| crystal | space group | system | method | result |
|---|---|---|---|---|
| CaHfIr2Al | I-4m2 | 193Ir Mössbauer spectrum | r²SCAN | isomer shift against Ir metal (Ir) 2.17 mm/s |
| CH7ClCuN2O6 | Pnma | - | r2SCAN+U+rVV10 | largest spin moment within a sphere 0.69 μB; best other order less best altermagnet -4.3 meV per magnetic atom |
| KTm2Cu3Se5 | Cmcm | - | r²SCAN | hole mass (along a) 0.29 m_e; hole mass (along c) 1.0 m_e; hole mass (along b) 3.4 m_e |
| CsEuCr2O8 | P-3m1 | - | r²SCAN | quadrupole coupling size (Cr) 1.11 MHz; highest NQR line (Cr) 0.553 MHz |
| Zr8Co2Ru | C2/m | - | r²SCAN | elastic constant (C46) 5.1 GPa |
| C21H17N | P-1 | - | r2SCAN+rVV10 shifted to the HSE06 gap | refractive index at long wavelengths 1.86; electronic permittivity 3.47; refractive index at 589 nm 1.94; birefringence at long wavelengths 0.392; birefringence at 589 nm 0.463; Abbe number 14 |
| CoP4O11 | P21/c | - | r2SCAN+U | mean Bader charge (Co) 1.57 e; mean Bader charge (P) 3.88 e; mean Bader charge (O) -1.55 e |
| C12H12F4O8Zn | P-1 | - | HSE | calculated band gap 4.33 eV |
| PaH2I2 | R-3m | - | r2SCAN+rVV10 | nearest neighbours (Pa–H) 2.26 Å; nearest neighbours (H–I) 2.74 Å |
| LiMnGaF6 | P-31c | - | r2SCAN+U | electron effective mass 0.58 electron masses |
| CoB | Cmcm | - | r²SCAN | colour CIELAB (L*) 78; colour CIELAB (a*) -2; colour CIELAB (b*) 4; colour CIELAB (C*) 4 |
| Ru2ZnAl3 | P4/mmm | - | r²SCAN | quadrupole coupling size (Zn) 19.6 MHz; highest NQR line (Zn) 5.87 MHz |